hexagonal S4SnW in P-6m2; HSE; calculated bandgap energy: 0.5 eV
orthorhombic aluminum phosphide in Imm2, neutral Vac_Al center, biaxially strained by -1% in the (110) plane, cell of 32 atoms; PBEsol+D3(BJ) (remark: doubtful: the moment doesn't fit the electron count, so bands are partly filled on this k-mesh); total spin moment per cell: 1.889 μB; largest atomic spin magnetic moment: 0.151 μB